Computed values

Compound	Symmetry	Functional	Result
monoclinic Cu3RhF9	Cc	r²SCAN	modulus of rigidity 16.7 GPa; tensile modulus 43.8 GPa; transverse contraction ratio 0.32; mass per unit volume 4.73 g/cc; inverse volume compressibility 33.3 GPa; universal anisotropy index (5G_V/GR + KV/KR − 6) 2.5
tetragonal MgHf4Co5	P4/mmm	r²SCAN	C11 252 GPa; C12 83.6 GPa; C13 66.1 GPa; C33 237 GPa; C44 72.4 GPa; C66 89.9 GPa
tetragonal Co6Ge2C	P4/mmm	r²SCAN	free-carrier plasma energy without interband screening 3.44 eV; unscreened plasma energy (minimum over polarisation directions) 3.35 eV; lowest volume plasmon energy Ep 18.35 eV; solar absorptivity of the opaque material 45 %; daylight transmittance of a 10 nm film 21 %; spectral width of the indefinite-permittivity range 0.00 eV
orthorhombic Li3BrCl2	Fdd2	r²SCAN	calculated direct band gap 6.05 eV
TaCoNi14	Amm2	r²SCAN	zz component of the Ta electric-field-gradient tensor in its principal axis system -6.23 ×10²¹ V/m²; Ta-site field-gradient asymmetry parameter 0.24; absolute value of the nuclear quadrupole coupling constant of tantalum 478 MHz; frequency of the uppermost Ta NQR line 102 MHz; zz component of the Co electric-field-gradient tensor in its principal axis system 1.42 ×10²¹ V/m²; Co-site field-gradient asymmetry parameter 0.19
hexagonal NbCoGa	P-62m	r²SCAN	real part ε1 of the complex permittivity for 633 nm light 13; ε2 at 633 nm 33
tetragonal Sr2MgAu3Zn4	P-4m2	r²SCAN	distance between the nearest gold and zinc atoms 2.62 Å; distance between the nearest magnesium and zinc atoms 2.72 Å; distance between the nearest strontium and gold atoms 3.28 Å
La2Rh4Ga3Ge	P-4m2	r²SCAN	occupation n_5d per La atom 2.0; centre of gravity of the occupied La 5d states with respect to the Fermi energy -2.72 eV; occupation n_4f per La atom 0.2; centre of gravity of the occupied La 4f states with respect to the Fermi energy -1.79 eV; occupation n_4d per Rh atom 8.4; centre of gravity of the occupied Rh 4d states with respect to the Fermi energy -2.48 eV
triclinic C2H14Cl2CuN10O14	P-1	r²SCAN+rVV10	distance between the nearest copper and nitrogen atoms 1.98 Å
triclinic Ni7Al12	P-1	r²SCAN	distance between the nearest nickel and aluminum atoms 2.38 Å
Ag2Ga2TeS3	C2	r²SCAN	zz component of the Ag electric-field-gradient tensor in its principal axis system 5.04 ×10²¹ V/m²; Ag-site field-gradient asymmetry parameter 0.44; zz component of the Ga electric-field-gradient tensor in its principal axis system 0.47 ×10²¹ V/m²; Ga-site field-gradient asymmetry parameter 0.74; absolute value of the nuclear quadrupole coupling constant of gallium 1.95 MHz; frequency of the uppermost Ga NQR line 1.06 MHz
monoclinic K2Cd2TeO6	C2/m	r²SCAN	occupation n_5p per Te atom 1.3; VBM-referenced center of mass of the occupied Te 5p partial DOS -4.74 eV; occupation n_2p per O atom 5.1; VBM-referenced center of mass of the occupied O 2p partial DOS -2.13 eV